tetragonal La1 O4 Ta1 in I-4m2 / GGA-PBEsol / E_f: -3.16 eV per atom